Calculated properties

[DFT (r2SCAN)] C15b Ni5Zr, (100) surface plane, half a layer of Ni termination above 2 Ni: average surface stress (f_xx + f_yy)/2 (positive in tension) = 1.4 N/m
[DFT (r2SCAN)] tetragonal Ni2P2Zr (No. 139), (101) surface plane, P termination above Ni: average surface stress (f_xx + f_yy)/2 (positive in tension) = 1.9 N/m
[DFT (r2SCAN)] orthorhombic AuY (No. 63), (110) surface plane, Y termination above Au: average surface stress (f_xx + f_yy)/2 (positive in tension) = 0.7 N/m
[DFT (r2SCAN)] Ga3Al (Cmmm), (010) surface, ending in half a plane of GaAl over 2 Ga: average surface stress (f_xx + f_yy)/2 (positive in tension) = 1.6 N/m
[DFT (r2SCAN)] rhombohedral AuF6Ru (No. 148), (11-20) surface plane, F termination above F, F and AuRu: average surface stress (f_xx + f_yy)/2 (positive in tension) = 0.1 N/m
[DFT (r2SCAN)] tetragonal B2CrNb2 (No. 127), (100) surface plane, half a layer of Cr termination above B: average surface stress (f_xx + f_yy)/2 (positive in tension) = 2.6 N/m
[DFT (r2SCAN)] monoclinic BaPt2Sb2 (No. 12), (110) surface plane, Pt termination above BaPtSb: average surface stress (f_xx + f_yy)/2 (positive in tension) = 1.9 N/m
[DFT (r2SCAN)] tetragonal CeP2Rh2 (No. 129), (100) surface plane, CeP2Rh2 termination above CeP2Rh2: average surface stress (f_xx + f_yy)/2 (positive in tension) = 2.1 N/m